Calculated properties

We ran optB88-vdW on rev-vdW-DF2 geometries on an ordered monolayer of the carboxylic acid C5H10O2 (R-COOH → RCOO* + ½ H2, R = butyl) on clean Cu(110) (molecules packed at 4.46 per nm², 2 to a cell) (remark: not checked against measurements; noisy by about 0.05 eV) and found that its work function of the uncoated surface is 4.74 eV. We ran LAK on r²SCAN geometries on an O atom (bonded to 2 Ga and 1 Zn at 1.84 to 2.00 Å) in amorphous phase of In-Ga-Zn-O with 1:1:4 cation stoichiometry (quenched structure 5, no defects) (remark: such values missed their lab check; a learned potential made the glass) and found that its quadrupole coupling C_Q of ¹⁷O is 4.10 MHz. When a dangling bond on an As atom back-bonded to one As, one Ga and one In, near the interface between Al2O3 and In0.5Ga0.5As(001) terminated by As (1.3 Å into the In0.5Ga0.5As from interface 1, the upper As-terminated (001) face of In0.5Ga0.5As against Al2O3, total charge -1, reaction: As-H → bare As + H in a nearby bond) is calculated with DFT (r2SCAN) (remark: one path at one site in one model; the bonds that change differ from those named; an end point may not be fully relaxed; may include a change elsewhere in the stack; more than one step, with one saddle converged; the path dips below its end; not checked against measurements), the reverse barrier is 0.54 eV. When the aqueous cleavage of the Ge-Ge bond of GeH2(OH)-GeH3 (a cluster model of germanium) by HF with H3O⁺ (3 further explicit waters, etchant at 1 mol/L, its parts already together, direct path with no adduct) is calculated with PBE0-D3(BJ)/SMD//B3LYP-D4 (remark: this method missed its lab check), the Gibbs energy of the reactant complex relative to the separated reactants (25 °C) is 14.9 kJ/mol, the Gibbs energy of the transition state relative to the separated reactants (Ge-F forms, Ge-Ge breaks and 3 H transfers, 25 °C) is 155.5 kJ/mol and the Gibbs energy of the product complex relative to the separated reactants (25 °C) is 11.2 kJ/mol.